Task: estimate the r²SCAN result for the (101) surface of YRh4B4 (space group P42/nmc) (ending in half a plane of Y over B).
Answer: work function φ 3.7 eV

Task: estimate the r²SCAN result for the (10-10) surface of SrAl2Si2 (space group P-3m1) (ending in AlSi over AlSi).
Answer: work function φ 5.2 eV

Task: estimate the r²SCAN result for the ZrSb2(110) surface (space group Pnnm) (top layer half a plane of Sb, then Sb).
Answer: work function φ 4.5 eV

Q: What does r²SCAN give for the V5CrSi2(100) surface (space group P-4m2) (top layer half a plane of V, then VCrSi)?
A: The work function φ is 3.9 eV.